TaNb2Co6Cu3 [Immm]; GGA-PBEsol; average nearest-neighbor distance around Ta (CN = 8) 2.499 Å
HfZr5C3N3 [P3m1]; LDA; DOS within ~0.4 eV of EF 0.261 states/eV per atom
W3Te2S4 [P1]; HSE; calculated band-gap energy 1.43 eV
Ti3AlC [Pm-3m]; LDA (remark: without LO-TO splitting); highest Γ-point phonon frequency 727 1/cm
tetragonal zircon bismuth vanadate [I41/amd]; GGA-PBEsol; bulk modulus K 122 GPa [lab value: BiVO4 (C2/c): bulk modulus = 150 GPa]
Ca2AlNbO6 [I4/m]; DD-r2SCANH+SOC; calculated direct band gap 5.919 eV
Hf6C [P-31m]; AM05 (remark: doubtful: it includes the strain energy of another functional's geometry); E_form -0.24 eV atom⁻¹
AlInSbBi [Pmm2], -0.8% biaxial strain parallel to (010); PBE0 (remark: doubtful: the run may have ended in a false, metastable or unconverged electronic or spin state); calculated direct band gap 0.367 eV
Fe2CoGe [P4/mmm], -0.5% biaxial strain parallel to (100); HISS; DOS within ~0.2 eV of EF 0.280 states/eV per atom; spin polarisation near the Fermi level -20.22 %; largest single-site spin moment (m_max) 3.271 μB; strain energy per atom 0.286 meV/atom; average in-plane stress (σxx + σyy)/2 (tensile > 0) -0.967 GPa
V2W2O11 [R-3m]; MACE-MPA-0+D3(BJ) (machine-learned potential); cell volume per atom 14.7 Å^3/atom
ordered Mg0.75Hg0.25S [P-43m], +3% biaxial strain parallel to (110); r²SCAN; ρ_calc 3.441 g/cc; average nearest-neighbor distance 2.484 Å; shortest bond length from S to its first coordination sphere 2.467 Å; maximum first-shell S–neighbour separation r_max 2.595 Å; strain perpendicular to the (110) plane -2.543 %
MgRh5 [R32]; GGA-PBEsol; C33 407.3 GPa; C44 80.34 GPa; ν (Hill average) 0.313; longitudinal wave velocity of the polycrystalline aggregate 5.800 km s⁻¹; transverse sound velocity vt of the polycrystalline aggregate 3.027 km s⁻¹; elastic-constant Debye temperature TD 420.2 K
BeLi2Br4 [I-42m]; r²SCAN (remark: without LO-TO splitting); highest Γ-point phonon frequency 479 1/cm
ZrSe [P4/nmm], keeping the ZrS lattice; mBEEF; DOS within ~0.2 eV of EF 0.629 states/eV per atom
BeOsGe [I4mm]; GGA-PBEsol (remark: doubtful); hole conductivity effective mass (directional harmonic mean) 0.184 m0
CGe2Si2 [R3m]; r2SCAN+rVV10 (remark: doubtful: it includes the strain energy of another functional's geometry); E_form 0.39 eV atom⁻¹